Q: What does AM05 give for ordered CdS$_{0.5}$Se$_{0.5}$(11$\bar{2}$0) in P3m1 (4.2 Å thin film)?
A: The VBM depth below vacuum is 6.05 eV.

Task: estimate the GGA-PBEsol result for GaIn3O6 in R3.
Answer: mass per unit volume 7.092 g/cc, mean nearest-neighbour (NN) spacing 2.050 Å, unit cell dimension a 5.393 Å, c 14.23 Å and mean interatomic distance between indium and its 6 nearest neighbouring atoms 2.193 Å

Q: What does WC give for the (001) surface of PtPd2 in I4/mmm (5.9 Å film) (remark: doubtful: it includes the strain energy of another functional's geometry)?
A: The surface energy σ is 1.93 J m⁻².

Task: estimate the DFT-LDA result for substitutional Sb on the Sn site (site 3 of 4) in Pd$_{4}$AuAgSn$_{4}$ in Pm (doped with 12.5% antimony).
Answer: DOS within ~0.4 eV of E$_{F}$ 0.310 states/eV per atom

Task: estimate the r2SCAN+D3(BJ)-ATM result for ordered SnS$_{1.5}$Se$_{0.5}$ in Cm.
Answer: calculated smallest valence-to-conduction band gap at the same k-point 1.573 eV

Task: estimate the HSE06@PBE result for aluminum monoselenide (AlSe) in C2/m.
Answer: calculated band gap 1.92 eV

Task: estimate the PET-OMat-S (machine-learned potential) result for Ge2BiSb3Te2Se6 in Cm.
Answer: formation energy per atom -0.16 eV/atom

Q: What does PET-OMat-S (machine-learned potential) give for ordered W$_{0.75}$Mo$_{0.25}$Si$_{2}$ in P2/m?
A: The modulus of rigidity (Hill average) is 159.4 GPa, the modulus of elasticity (Hill average) is 382.2 GPa and the polycrystalline Poisson's ratio ν (Hill average) is 0.199.

Task: estimate the GGA-PBE result for TaNb$_{2}$CN$_{2}$(001) in Immm (9.5 Å thin film).
Answer: surface energy σ 1.65 J m⁻²

Q: What does SevenNet-l3i5 (machine-learned potential) give for MgPb$_{4}$SnS$_{6}$ in P2/m?
A: The formation energy per atom is -0.64 eV/atom.

Q: What does HSE06@PBE give for Ge$_{2}$N$_{2}$O(010) in Cmc2$_{1}$ (5.8 Å thin film)?
A: The calculated band gap is 2.62 eV.

Q: What does r2SCAN meta-GGA give for NbCoCu in Imma?
A: The DOS within ~0.4 eV of E$_{F}$ is 0.980 states/eV per atom, the degree of spin polarisation around E$_{F}$ is 8.40 % and the maximum atom-resolved spin moment is 1.412 Bohr magnetons.

Task: estimate the rev-vdW-DF2 result for Cd substituting for Sb (next to 6 Se) in GeSb2Se2Te2 in R3m (1 in 8) (remark: doubtful: it includes the strain energy of another functional's geometry).
Answer: substitution energy E$_{sub}$ -0.47 eV

Task: estimate the r2SCAN meta-GGA result for neutral interstitial Sn in ordered Si$_{0.5}$Sn$_{0.375}$Ge$_{0.125}$ in P$\bar{4}$3m (32 atoms per supercell).
Answer: DOS within ~0.4 eV of E$_{F}$ 0.271 states/eV per atom

Q: What does PBE+D3(BJ) give for In2Ga4N3As3 in P3m1?
A: The DOS within ~0.4 eV of E$_{F}$ is 0.136 states/eV per atom.

Q: What does GGA-PBEsol give for Cu$_{3}$TaSeS$_{3}$ in R3m?
A: The CBM effective mass is 1.20 mₑ.

Task: estimate the GGA-PBEsol result for a neutral vacant As site (site 1 of 3) in ordered AlP$_{0.2}$Sb$_{0.2}$As$_{0.6}$ in P1 (30 atoms per supercell) (remark: doubtful: the moment doesn't fit the electron count, so bands are partly filled on this k-mesh).
Answer: total spin magnetic moment of the cell 0.665 Bohr magnetons and maximum atom-resolved spin moment 0.029 Bohr magnetons

Q: What does r2SCAN+D3(BJ) give for the (010) surface of Cd4SeTe3 in Cm (11.5 Å film)?
A: The electron affinity χ is 4.01 eV.

In the lab, ZrO2 (baddeleyite, P21/c) shows a formation enthalpy of -1100.6 kJ/mol.
Task: estimate the GGA-PBEsol result for zirconium dioxide (ZrO$_{2}$) in Pca2$_{1}$ (remark: doubtful: it includes the strain energy of another functional's geometry).
Answer: formation energy per atom -3.53 eV/atom

Task: estimate the SevenNet-l3i5 (machine-learned potential) result for ordered AgGa$_{0.5}$Al$_{0.5}$O$_{2}$ in P$\bar{3}$m1.
Answer: lowest zone-centre optic mode frequency (negative when imaginary) 41.18 cm⁻¹

Q: What does GGA-PBEsol give for 1T-Li$_{2}$MnO$_{2}$(0001) (5.2 Å thin film)?
A: The surface energy σ is 0.48 J m⁻².

Experimentally, GaP (F-43m) has an electron affinity of 4 eV (300 K).
Task: estimate the DFT-LDA result for the (0001) surface plane of gallium phosphide (GaP) in R$\bar{3}$m (6.3 Å thin film).
Answer: electron affinity χ 3.35 eV

Measurements on SiO2 (amorphous) find an ionisation energy of 9.4 eV.
Q: What does PBE0@PBE give for the (0001) surface plane of low quartz (silica) (5.5 Å thin film)?
A: The VBM depth below vacuum is 10.01 eV.

Q: What does GGA-PBEsol give for CuGa$_{2}$SiN$_{4}$ in P$\bar{6}$m2?
A: The DOS within ~0.4 eV of E$_{F}$ is 0.166 states/eV per atom.